Simulation summary

Y3CuSiS7 (P6_3) | r2SCANh | magnetic moment 0.00 Bohr magnetons per atom
LiSCN (lithium thiocyanate) (Pnma) | r2SCAN meta-GGA | magnetic moment 0.00 Bohr magnetons per atom
Sr4Cu2O7 (C2/m) | r2SCAN+U (remark: the magnetic order is undecided) | magnetic moment 0.04 Bohr magnetons per atom
AlTi3N4 (Pm-3m) | r2SCAN meta-GGA | magnetic moment 0.00 Bohr magnetons per atom
Sn2Te3 (R-3m) | r2SCAN+rVV10 | magnetic moment 0.00 Bohr magnetons per atom
Tl5Nb2S4Br9 (Immm) | r2SCAN+rVV10 | magnetic moment 0.00 Bohr magnetons per atom
Ag2MgGeSe4 (Pc) | r2SCAN+rVV10 | magnetic moment 0.00 Bohr magnetons per atom
Li3NiSb4O12 (P1) | r2SCAN meta-GGA (remark: the magnetic order is undecided) | magnetic moment 0.00 Bohr magnetons per atom